low-density amorphous InGaZnO₄ (5.24 g/cm³), O atom (bonded to 2 In and 2 Zn; 3.94 Å from the defect) at an O vacancy (charge +2; the missing O was bonded to 1 In, 1 Ga and 1 Zn; nearest metals Ga at 2.1 Å, In at 2.4 Å, Zn at 2.4 Å, Zn at 2.8 Å and In at 3.2 Å) by HSE06 on r2SCAN geometries (remark: such values missed their lab check; a learned potential made the glass; the sign means little, as η is near 1) => ¹⁷O quadrupole coupling constant (C_Q) 2.61 MHz